* a-SiO2 slab with 4.1 surface OH per nm², reaction O-H* + Hf(MeCp)2Me(OMe) → O-Hf(MeCp)2(OMe)* + CH4 (Hf(MeCp)2Me(OMe) = methoxo(methyl)bis(methylcyclopentadienyl)hafnium) at a full inhibitor layer of trimethoxy(propyl)silane (bound by Si(nPr)(OMe)3 + H* → SiC5H13O2* + CH4O; 2.8 per nm²), less one molecule per cell,, surface cell area 1.45 nm²: optB88-vdW//r²SCAN+rVV10 (remark: not checked against measurements; a spectator ligand has slipped on or left its metal; one patch of a glass that a learned potential made; the slab has a lower form) reaction energy from the separated reactants to the adsorbed products -1.90 eV
* reaction Ni(tmeda)Cl* → Ni(tmeda)* + Cl* on Ni-terminated δ-Ni2Si(100) (axes b < a < c), tmeda: tetramethylethylenediamine: rev-vdW-DF2 (remark: this method puts whole depositions too far uphill) energy change of the surface reaction, each species adsorbed on its own -0.43 eV
* surface reaction CH3CH(CH3)OH_ads → CH3C(CH3)OH_ads + H_ads on single-crystal Cu(111): r²SCAN+rVV10//rev-vdW-DF2 (remark: not checked against measurements) energy change of the surface reaction, each species adsorbed on its own 0.82 eV
* clean Si0.5Ge0.5(001)-(2×1) surface, pseudomorphically strained to Si (−2.0% strain), reaction AsH3(g) → AsH2* + H* (dissociative adsorption; AsH2 goes to the Ge atom and H to the Si atom) at the two atoms of one dimer (bare Si and bare Ge), 2.36 nm² supercell: HSE06-D3(BJ)//r²SCAN+rVV10 (remark: not checked against measurements; one random arrangement of the alloy) energy change on going from the separated reactants to the product -2.27 eV
* surface decomposition of TaBr3* to TaBr2* + Br* on the Si termination of TaSi2(10-12): optB88-vdW//rev-vdW-DF2 (remark: this method puts whole depositions too far uphill; the surface itself rearranges) energy change of the surface reaction, each species adsorbed on its own -0.02 eV
* bare TiN(100) slab, reaction [C4H7O]* + MoCl5 → Cl* + [C4H7O]MoCl4* at a full inhibitor layer of butanal (bound by butanal → C4H7O* + ½ H2; 5.6 per nm²), less one molecule per cell,, surface cell area 1.78 nm²: optB88-vdW//r²SCAN+rVV10 (remark: not checked against measurements; in the adsorbed product the ligand only bridges to the surface; other bonds change too) reaction energy from the separated reactants to the adsorbed products -3.09 eV
* surface reaction SiH2N(C(CH3)(NCH(CH3)2))(CH(CH3)2)(ads) → iPr-amd(ads) + SiH2(ads) on Co(0001), iPr-amd: N,N'-diisopropylacetamidinate: RPBE//rev-vdW-DF2 (remark: not checked against measurements) energy change of the surface reaction, each species adsorbed on its own 0.02 eV
* reaction Ni(CH3CH(CH2)CH3)(tmeda)Cl* → Ni(CH3C(CH2)CH3)(tmeda)Cl* + H* on Al/Ni-terminated NiAl(110), tmeda: tetramethylethylenediamine: RPBE//rev-vdW-DF2 (remark: this method puts whole depositions too far uphill) energy change of the surface reaction, each species adsorbed on its own -0.11 eV
* hydroxylated (-111) surface of monoclinic HfO2 with terminal and bridging OH coverages of 2.3 and 2.3 nm⁻², respectively, reaction Hf(NMe2)4 → HfC6H18N3* + C2H6N(H)* (in which the surface's O-H bond parts, with what it took from the surface in brackets; Hf(NMe2)4 = tetrakis(dimethylamido)hafnium), surface cell area 1.31 nm²: HSE06-D3(BJ)//r²SCAN+rVV10 (remark: not checked against measurements) annealed-surface reaction energy, separated reactants to adsorbed products -5.10 eV
* the reaction CHNH* → CNH* + H* on Al/Ir-terminated IrAl(110): r²SCAN+rVV10//rev-vdW-DF2 (remark: not checked against measurements) energy change of the surface reaction, each species adsorbed on its own -0.20 eV
* the reaction MoF6* + H* → MoF5* + HF* on Mo(111): RPBE//rev-vdW-DF2 (remark: this method puts whole depositions too far uphill) energy change of the surface reaction, each species adsorbed on its own -0.18 eV
* bond cleavage in Si3H8* to yield SiH3SiH2* and SiH3* on the Si-terminated TiSi(210) slab (bulk cell with b < c < a): RPBE//rev-vdW-DF2 (remark: not checked against measurements; an adsorbate has partly split) energy change of the surface reaction, each species adsorbed on its own -0.51 eV
* the reaction CH3CO* + O* → CH2CO* + OH* on Ir(211): rev-vdW-DF2 (remark: not checked against measurements) energy change of the surface reaction, each species adsorbed on its own 0.32 eV
* the reaction OH* → H* + O* on Ru(10-11): optB88-vdW//rev-vdW-DF2 (remark: not checked against measurements) energy change of the surface reaction, each species adsorbed on its own -0.55 eV
* a-Al2O3 slab with 7.2 surface OH per nm², reaction O-H* + Mo(NMe2)4 → O-Mo(NMe2)3* + HNMe2 (Mo(NMe2)4 = tetrakis(dimethylamido)molybdenum) at a full inhibitor layer of bis(dimethylamino)dimethylsilane (bound by SiMe2(NMe2)2 + H* → SiC4H12N* + C2H7N; 1.8 per nm²), less one molecule per cell,, surface cell area 1.11 nm²: optB88-vdW//r²SCAN+rVV10 (remark: not checked against measurements; its electronic state is in doubt; one patch of a glass that a learned potential made; the slab has a lower form) reaction energy from the separated reactants to the separated products -0.56 eV
* bare W(110), reaction HfCp(NMe2)3 → Hf(NMe2)3* + C5H5* (HfCp(NMe2)3 = (cyclopentadienyl)tris(dimethylamido)hafnium), 1.13 nm² cell: RPBE//r²SCAN+rVV10 (remark: not checked against measurements) reaction energy from the separated reactants to the adsorbed products 0.19 eV
* the reaction SiH* → H* + Si* on Sc/Si-terminated ScSi(010) (axes c < a < b): optB88-vdW//rev-vdW-DF2 (remark: not checked against measurements; the program warned about an electronic state) energy change of the surface reaction, each species adsorbed on its own -0.21 eV
* surface decomposition of CH3CH2CH2C* to CH3CH2CHC* + H* on the Si termination of CoSi2(111): RPBE//rev-vdW-DF2 (remark: not checked against measurements) energy change of the surface reaction, each species adsorbed on its own -0.06 eV
* PtCl(CO)* dissociation to Pt(CO)* + Cl* on Si-terminated PtSi(011) (cell axes ordered b < a < c): rev-vdW-DF2 (remark: this method puts whole depositions too far uphill) energy change of the surface reaction, each species adsorbed on its own -0.73 eV
* surface decomposition of SiBr2CH3* to SiBrCH3* + Br* on the Si termination of NbSi2(10-12): RPBE//rev-vdW-DF2 (remark: not checked against measurements) energy change of the surface reaction, each species adsorbed on its own -0.44 eV
* elementary step AlH(CH3)2* + TiCl4* → AlH(CH3)2Cl* + TiCl3* on the Al-terminated (110) surface of γ-TiAl: RPBE//rev-vdW-DF2 (remark: this method puts whole depositions too far uphill; a bond is so stretched that an adsorbate may be little more than its pieces; may include the slab's own magnetism) energy change of the surface reaction, each species adsorbed on its own 0.27 eV
* otherwise clean Si(001)-2×1, reaction F* + H* → HF(g) (recombinative desorption) at neighbouring atoms of two dimers in one row (Si-F and Si-H), 2.36 nm² cell: RPBE//r²SCAN+rVV10 (remark: not checked against measurements) reaction energy with products at infinite separation 2.25 eV, pre-desorption reaction energy (to adsorbed products) 2.35 eV, energy required to desorb the gaseous product -0.10 eV
* NH_ad → H_ad + N_ad on MoSi2(10-11) (hexagonal, Si termination): r²SCAN+rVV10//rev-vdW-DF2 (remark: not checked against measurements) energy change of the surface reaction, each species adsorbed on its own 0.58 eV
* amorphous WO3, OH coverage 4.1 nm⁻² (native WOx model), reaction SiMe3(NMe2) → SiMe3* + NMe2* (SiMe3(NMe2) = (dimethylamino)trimethylsilane), surface cell area 1.46 nm²: HSE06-D3(BJ)//r²SCAN+rVV10 (remark: not checked against measurements; one patch of a glass that a learned potential made) annealed-surface reaction energy, separated reactants to adsorbed products -1.10 eV